Compound & Symmetry & Case & Functional & Remark & Result \\
\hline
Sn$_{3}$C$_{3}$Si$_{2}$ & P3m1, trigonal & - & GGA-PBE & - & N(E$_{F}$) 0.192 states/eV per atom \\
TaSnSe$_{4}$ & P2/m, monoclinic & [001] axis strained uniaxially by +3% & PBE+D3(BJ) & - & N(E$_{F}$) 0.504 states/eV per atom; strain energy 6.078 meV atom⁻¹; σ$_{uniaxial}$ (tensile > 0) 2.592 GPa \\
InGaNAs & P3m1 & +3.6% uniaxial strain along [1-100], other dimensions held & GGA-PBE & - & N(E$_{F}$) 0.340 states/eV per atom \\
TiN & - & [001] axis strained uniaxially by -2% & GGA-PBE & - & N(E$_{F}$) 0.398 states/eV per atom; mean magnitude of the group velocity on the Fermi surface 7.376 10⁵ m/s \\
AuSbS2 & C2/m & - & RPBE+D3 & - & N(E$_{F}$) 0.216 states/eV per atom \\
Au$_{4}$PbSnP$_{4}$ & Amm2, orthorhombic & -2.25% biaxial strain in (001), no Poisson relaxation & GGA-PBE & doubtful & N(E$_{F}$) 0.321 states/eV per atom \\
V$_{2}$CO & R$\bar{3}$m, rhombohedral & - & r²SCAN & - & N(E$_{F}$) 0.479 states/eV per atom; mean magnitude of the group velocity on the Fermi surface 4.371 10⁵ m/s \\
TiSSe & P-3m1 & - & vdW-DF-cx & - & N(E$_{F}$) 0.297 states/eV per atom \\
TaMoC2 & P-6m2 & at 3 GPa & r²SCAN & - & N(E$_{F}$) 0.355 states/eV per atom; mean magnitude of the group velocity on the Fermi surface 4.904 10⁵ m/s \\
SrZrFe4 & F-43m & at 12 GPa & GGA-PBE & doubtful & N(E$_{F}$) 1.199 states/eV per atom; spin polarisation near the Fermi level -14.04 % \\
GaAs & P6$_{3}$/mmc, hexagonal & at a pressure of 4 GPa & GGA-PBE & - & N(E$_{F}$) 0.405 states/eV per atom \\
NiSi$_{2}$ & I4/mmm, tetragonal & - & GGA-PBE & - & N(E$_{F}$) 0.565 states/eV per atom; mean magnitude of the group velocity on the Fermi surface 6.286 10⁵ m/s; energy difference ΔE with respect to the fluorite structure 369.7 meV atom⁻¹ \\